{"formula": "GeVCSn", "sg": "#9", "case": "P = 5 GPa", "xc": "r²SCAN", "density [g/cm³]": 6.972, "mean distance to the nearest neighbour [Å]": 2.032, "mean distance from the V site to its 2 nearest neighbours [Å]": 1.927}
{"formula": "Al5N2AsSb2", "sg": "R3m", "xc": "GGA-PBEsol", "density [g/cm³]": 4.327, "mean distance to the nearest neighbour [Å]": 2.198, "lattice constant a [Å]": 3.571, "lattice constant c [Å]": 50.18, "mean distance from the Al site to its first shell of neighbours [Å]": 2.267}
{"formula": "Mg3TaNb2N6", "sg": "C2/m", "xc": "r²SCAN", "density [g/cm³]": 6.957, "mean distance to the nearest neighbour [Å]": 2.162, "lattice constant a [Å]": 5.287, "lattice constant b [Å]": 9.155, "lattice constant c [Å]": 5.458, "β of the conventional cell [°]": 108.8}
{"formula": "B4Al3NP6", "sg": "R3m", "xc": "r²SCAN", "density [g/cm³]": 2.762, "mean distance to the nearest neighbour [Å]": 1.981, "lattice constant a [Å]": 3.363, "lattice constant c [Å]": 59.66, "mean distance from the B site to its first shell of neighbours [Å]": 1.989}
{"formula": "GeSi₇", "sg": "#8", "xc": "r²SCAN", "density [g/cm³]": 2.739, "mean distance to the nearest neighbour [Å]": 2.357, "lattice constant a [Å]": 12.81, "lattice constant b [Å]": 3.865, "lattice constant c [Å]": 6.693, "β of the conventional cell [°]": 100.0}
{"formula": "Ag₂In₂SeS₃", "sg": "#5", "xc": "r²SCAN", "density [g/cm³]": 5.069, "mean distance to the nearest neighbour [Å]": 2.513, "lattice constant a [Å]": 12.90, "lattice constant b [Å]": 5.916, "lattice constant c [Å]": 5.997, "β of the conventional cell [°]": 117.3}
{"formula": "BaAl5", "sg": "P6/mmm", "xc": "GGA-PBEsol", "density [g/cm³]": 3.383, "mean distance to the nearest neighbour [Å]": 2.838, "lattice constant a [Å]": 4.564, "lattice constant c [Å]": 7.409, "mean distance from the Al site to its first shell of neighbours [Å]": 2.855}
{"formula": "YVS₄", "sg": "#141", "xc": "r²SCAN", "density [g/cm³]": 3.079, "mean distance to the nearest neighbour [Å]": 2.247, "lattice constant a [Å]": 8.932, "lattice constant c [Å]": 7.248, "mean distance from the S site to its first shell of neighbours [Å]": 2.130}
{"formula": "Cd₂GeSn₃Se₆", "sg": "#12", "xc": "r²SCAN", "density [g/cm³]": 6.244, "mean distance to the nearest neighbour [Å]": 2.917, "lattice constant a [Å]": 13.06, "lattice constant b [Å]": 5.850, "lattice constant c [Å]": 8.272, "β of the conventional cell [°]": 108.4}
{"formula": "Sn₄SSe₃", "sg": "#166", "xc": "GGA-PBEsol", "density [g/cm³]": 6.021, "mean distance to the nearest neighbour [Å]": 2.939, "lattice constant a [Å]": 4.172, "lattice constant c [Å]": 40.82, "mean distance from the Sn site to its 6 nearest neighbours [Å]": 2.949}
{"formula": "CuPtAgAl", "sg": "#216", "xc": "r²SCAN", "density [g/cm³]": 11.17, "mean distance to the nearest neighbour [Å]": 2.668, "lattice constant a [Å]": 6.162, "mean distance from the Cu site to its 8 nearest neighbours [Å]": 2.668}
{"formula": "BaRh₆Si₄", "sg": "#187", "xc": "r²SCAN", "density [g/cm³]": 8.670, "mean distance to the nearest neighbour [Å]": 2.535, "lattice constant a [Å]": 7.103, "lattice constant c [Å]": 3.801, "mean distance from the Ba site to its 12 nearest neighbours [Å]": 3.161}
{"formula": "KLi₂PO₃S", "sg": "#8", "xc": "r²SCAN", "density [g/cm³]": 2.398, "mean distance to the nearest neighbour [Å]": 1.843, "lattice constant a [Å]": 7.273, "lattice constant b [Å]": 7.268, "lattice constant c [Å]": 5.411, "β of the conventional cell [°]": 127.4}
{"formula": "Mg₂ScNi₃", "sg": "#123", "xc": "r²SCAN", "density [g/cm³]": 5.185, "mean distance to the nearest neighbour [Å]": 2.651, "lattice constant a [Å]": 3.125, "lattice constant c [Å]": 8.846, "mean distance from the Ni site to its 14 nearest neighbours [Å]": 2.832}
{"formula": "BaPbMo₂O₆", "sg": "#225", "xc": "r²SCAN", "density [g/cm³]": 8.103, "mean distance to the nearest neighbour [Å]": 2.175, "lattice constant a [Å]": 8.033, "mean distance from Ba to its 12 nearest neighbours [Å]": 2.840, "mean distance from Pb to its 12 nearest neighbours [Å]": 2.840}
{"formula": "Ga3PAsSb", "sg": "C2221", "xc": "r²SCAN", "density [g/cm³]": 5.105, "mean distance to the nearest neighbour [Å]": 2.435, "lattice constant a [Å]": 5.760, "lattice constant b [Å]": 17.16, "lattice constant c [Å]": 5.748, "mean distance from the Ga site to its 4 nearest neighbours [Å]": 2.491}